Computed values

- hafnium oxide (HfO₂), slab cut parallel to the (100) plane, thickness ≈ 7 Å, Se substituted for the outermost O: DFT-PBEsol mean distance to the closest neighbouring atom 2.168 Å, thickness t measured between outermost atomic centres 7.788 Å, first-neighbor distance from a substitutional site to the film's host atoms 2.647 Å
- lead metasilicate (PbSiO₃) (Pm3̄m, no. 221), neutral vacant O site (Va_O), 40-atom supercell, referenced to the pure elements: DFT-PBEsol formation energy 5.10 eV
- BiSb3Se4Te2 (Pm), sheet, 1 layer: SevenNet-l3i5+D3(BJ) (machine-learned potential) enthalpy of formation -0.16 eV per atom
- SnSb₂S₂Te₂ (R3m, no. 160), As substituting for Te (As_Te) (3-fold site), sublattice concentration 1/8: optB88-vdW (remark: doubtful: it includes the strain energy of another functional's geometry) substitution energy 0.17 eV
- Cd₄Mg₂Se₃Te₃ (P3m1, no. 156), Sb substituting for Cd (Sb_Cd) (site 2 of 4), sublattice concentration 1/12: DFT-PBE (remark: doubtful: it includes the strain energy of another functional's geometry) substitution energy 2.15 eV
- HgZnSe₂ (mercury zinc selenide) (P3m1, no. 156): PET-OMat-S (machine-learned potential) enthalpy of formation -0.42 eV per atom
- corundum-type In2O3 (R-3c), (0001) surface, 7.3 Å film: DFT (LDA) specific surface energy 1.37 J/m2
- lithium hydroxide (LiOH) (P4/nmm, no. 129), nanosheet, 3-layer slab: PBE+D3(BJ) ionization potential (IP) 4.95 eV